Calculations on TiVMo₂N₄ (No. 156) with r2SCAN+rVV10 yield a density of states within about 0.4 eV of the Fermi level of 0.500 states/eV per atom.
With GGA-PBEsol, we obtain for Ti₅Ni₇ (No. 164) a lowest optical phonon at the zone centre (negative if imaginary) of 83.73 cm⁻¹.
With DFT-LDA, we obtain for neutral interstitial calcium (Caᵢ) in Ca₂Ag₄Al₅ (No. 69) (vs. pure elements, 33 atoms/cell) (remark: doubtful: it includes the strain energy of another functional's geometry) a formation energy of 0.00 eV.
With GGA-PBEsol, we obtain for the (110) surface of TiTcCoSn (F-43m) (6.5 Å film) a work function of 4.47 eV.